DFT results

Calculations on silicon-site ytterbium (site 1 of 2) in coesite (SiO2) (sublattice concentration 1/8) with r²SCAN yield a net spin magnetization integrated over the cell of 2 Bohr magnetons and a largest atomic spin magnetic moment of 1.071 Bohr magnetons.
With HSE, we obtain for MgIn2HfO6 (R3) a calculated widest DOS gap near the Fermi level EF of 4.184 eV and a calculated occupied-unoccupied gap of 4.184 eV.
Calculations on CaSrZnBi2 (Cmc21) with evGW0@r2SCAN yield a calculated bandgap of 0.3 eV.
With HSE, we obtain for the neutral barium vacancy (next to 10 Ga and 2 Sn) in Ba2Ga3Sn (Pmm2) (24-atom cell, chemical potentials of the pure elements) (remark: doubtful: it includes the strain energy of another functional's geometry) a formation energy of 3.0 eV.